{"compound": "amorphous Ni50Ta50 with one Ta atom replaced by Si", "system": "mean over sites", "method": "RPBE on r2SCAN geometries", "remark": "not checked against measurements; a learned potential made the glass; some hops differ from the host atom's; only 2 sites gave a value; sites were chosen for an easy hop of the host's atom", "vacancy binding energy, Eb, with a neighbouring Ta vacancy (positive if attractive) [eV]": -0.09}